Simulation summary

Within DFT-HSE06, Al₄P₂AsSb [Amm2] is found to have a calculated energy band gap of 1.20 eV.